Calculated properties

formula & symmetry & case & method & remark & result \\
\hline
beta-Ga2O3 & C2/m & Mn on Ga's site, in its lowest form at each charge & HSE06 & not checked against measurements & relaxation volume ΔV$_{rel}$ of the -1 charge state, Fermi energy at the valence band edge 7.2 Å³; relaxation volume for q = -1, E$_F$ at the CBM -0.2 Å³ \\
wet-etch step in which aqueous OH⁻ breaks the Al-O bond of the Al$_2$O$_3$ cluster model AlF$_2$(H$_2$O)-OAl(OH)$_2$(H$_2$O) & - & 3 further explicit waters, etchant at 1 mol/L, hydrolysis & r²SCAN-D4/SMD//B3LYP-D4 & this method missed its lab check; the metal has fewer neighbors than in many solids, so may react far more easily than its film; the metal may hold too few waters; ωB97M-V's barriers on metals are below measured ones; forms with a further bridge, which can be much lower, were left out & ΔG‡(25 °C, largest rise from reactants or any earlier minimum) 20.3 kJ/mol; per-bond log10 TST rate (rate in s⁻¹) for 1 M etchant at T = 25 °C 9.2 \\
oxygen-doped InP (F-43m) with a dopant concentration of 3.1×10²⁰ atoms/cm³ (1.56% of the phosphorus replaced) & - & periodic array of neutral dopants, at the undoped r2SCAN+rVV10 lattice, no spin-orbit coupling & r2SCAN & not checked against measurements; its carriers are neither clearly free nor bound & zone-folding-corrected conduction-band group velocity relative to the undoped band's, at the Fermi level that one electron per dopant would give 0.69; spectral weight of the unfolded conduction band at the level corresponding to one electron per dopant 79 %; O character of the conduction band at the Fermi level corresponding to one electron per dopant 1.5 %; contribution of the replaced host atom to the conduction band before doping, at the Fermi level for one electron per dopant 0.6 % \\
bare molybdenum(110) & - & reaction [C2H5S]* + Mo(CO)6 → [C2H5S]Mo(CO)5* + CO at a full inhibitor layer of ethanethiol (bound by EtSH → C2H5S* + ½ H2; 5.9 per nm²), less one molecule per cell,, 1.54 nm² cell, gas at 10 Pa & transition-state theory on rev-vdW-DF2//r²SCAN+rVV10 & not checked against measurements; from a constrained structure, not a true saddle; the separated products may be too high; with estimated vibrations & log₁₀ of the net reaction rate per surface site (s⁻¹) at 150 °C, side reactions ignored -14.4; log₁₀ of the net reaction rate per surface site (s⁻¹) at 250 °C, side reactions ignored -12.1; log₁₀ of the net reaction rate per surface site (s⁻¹) at 350 °C, side reactions ignored -10.4 \\